Task: estimate the RPBE//rev-vdW-DF2 result for the reaction SiCl4* → SiCl3* + Cl* on Si-terminated Mo3Si(110) precovered with 14.8 F per nm² (1.35 nm² cell) (remark: the layer has a lower arrangement that the search missed; the barrier may be too high, as the path starts above the reactants' lowest state; the surface itself rearranges; the layer rearranges into a higher form than its reference, and a lower one may exist; may include a further rebuilding of the surface; no saddle was found on the path; the clean surface's value is doubtful).
Answer: shift in the gas-referenced energy maximum of the proposed path relative to the clean surface 2.80 eV